DFT results

Mg₃Ir₂Ag(110) slab (P4/mmm, tetragonal), 9.0 Å thick layer; PBEsol; calculated E_g: 0.0 eV
Ag5Cu3 (C2/m), (100) surface, 4.5 Å film; HSE06; calculated E_g: 0.0 eV